Mg3HgTe2Se2 (space group Cmm2, No. 35) by r2SCAN => GH 15.00 GPa, aggregate Young's modulus Y (VRH) 40.28 GPa, mixing enthalpy with respect to P-43m Mg3HgTe4 and P-43m Mg3HgSe4 15.47 meV/atom, Poisson's ratio (Voigt–Reuss–Hill average) 0.343, polycrystalline longitudinal elastic wave velocity vl 3.657 km s⁻¹, vt (polycrystal) 1.789 km s⁻¹
La3NbO7 (space group C222_1, No. 20), Sr_La defect (6-fold site), 8.33% Sr-doped by r2SCAN => total spin moment ms of the cell 1 μB, maximum local spin moment 0.125 μB
AgIn5 (space group I4/mcm, No. 140), Pb_In defect (9-fold site), 1 out of 20 by LDA => density of states N(E) averaged over approximately EF ± 0.4 eV 0.429 states/eV per atom
BaSbAsP (space group C2) by PBEsol => formation enthalpy -0.61 eV atom⁻¹